clean Si(100)-p(2×2) buckled-dimer surface after addition of 5.1 Br atoms per nm², recoil ejection of SiBr from the surface, SiBr with 3 Si-Si bonds to the surface given 17.2 eV of translational energy straight out along the normal, its Si starting 2.10 Å under the highest atom, single run in a 1.18 nm² cell at 0 K by r2SCAN molecular dynamics → peak restoring force on the SiBr group 4.58 eV/Å, vertical displacement of SiBr at maximum force 1.20 Å, SiBr exit angle relative to the normal as it clears the surface 4 degrees, translational kinetic energy of SiBr parallel to the surface at the moment of escape 0.04 eV, internal kinetic energy of SiBr at the moment of escape 0.66 eV, slab kinetic energy as SiBr clears the surface 0.51 eV